Calculated properties

Crystal, System, Functional, Remark, Stable charge state at the VBM of amorphous InGa3Zn2O8 [e], Thermodynamically stable charge state for EF at the a-InGa3Zn2O8 CBM [e]
interstitial O atom in the vicinity of the a-Al2O3/a-InGa3Zn2O8 interface, "distance to interface 2 = 6.9 Å, in a-InGa3Zn2O8, CN(O) = 2 at q = +2, CN(Ga) = 1 and CN(In) = 2 at q = -2", DFT-r2SCAN, one site in one model; shallow levels aren't counted; includes a wider rearrangement of the stack; the defect moves or rebonds away from this site; its depth differs with its charge, 2, -2